Computed values

[harmonic transition-state theory on RPBE//rev-vdW-DF2] the reaction CH3OH* → CH2OH* + H* on Ru(0001) precovered with 3.1 Me-amd per nm², 1.59 nm² cell, Me-amd: N,N'-dimethylacetamidinate: log10 of the site-normalized backward rate constant in s⁻¹ at unit coverages, 300 °C = 5.0, log10 of the reactive sticking coefficient at 300 °C, neglecting site blocking by the layer = -21.4